Formula	Case	Functional	Remark	Result
antipolar orthorhombic Pbca ZrO2 with cation fractions of 3.12% gallium and 3.12% vanadium	fully relaxed, single Zr30GaVO64 SQS	GGA-PBEsol	not checked against measurements	shortest pseudocubic lattice parameter 5.007 angstrom; intermediate pseudo-cubic cell parameter 5.059 angstrom; longest cell edge in the pseudocubic setting 5.226 angstrom
ZnO:Na,Al (25 and 25 cat%, respectively), layered hexagonal structure with the layers fixed flat	fully relaxed, single Zn24Na12Al12O48 SQS	r2SCAN+rVV10	-	mean net Bader charge of Zn 1.30 e; mean net Bader charge of Na 0.85 e; mean net Bader charge of Al 2.57 e; mean net Bader charge of O -1.50 e
InSb (110) surface, otherwise clean	reaction AsH2C(CH3)3(g) + CH3* → AsHC(CH3)3* + CH4(g) (exchange with a surface group; the molecule's H atom bonds to the surface group's C atom, and the rest of the molecule stays on the surface) at a surface In atom, H bonded to a neighbouring Sb, A = 1.80 nm² per cell	transition-state theory on rev-vdW-DF2//r2SCAN+rVV10	not checked against measurements	log10(k/s⁻¹) from the adsorbed state at 300 °C 3.7; log10(k/s⁻¹) from the adsorbed state at 400 °C 5.0; log10(k/s⁻¹) from the adsorbed state at 500 °C 5.9
m-hafnium oxide	Cr_Hf, charge state -1, 3 unpaired electrons, free-carrier scattering neglected, defect concentration 1 × 10²⁰ cm⁻³	r2SCAN + T-matrix and Boltzmann transport	this method missed its lab check on dopants that give free carriers; the defect's scattering is probably a little low; leaves out scattering by the defect's spin or reorientation; the host's anharmonic force constants fit less well than usual	average phonon-defect scattering rate at 1.5 THz 1.3 ns⁻¹; average phonon-defect scattering rate at 2 THz 4.2 ns⁻¹; average phonon-defect scattering rate at 3 THz 28 ns⁻¹; average phonon-defect scattering rate at 4 THz 55 ns⁻¹; average phonon-defect scattering rate at 6 THz 61 ns⁻¹; average phonon-defect scattering rate at 8 THz 100 ns⁻¹